Ca1 Mg2 S3 (010) surface (space group Immm), 10.8 Å thick layer
functional: GGA-PBEsol
ionisation energy: 5.24 eV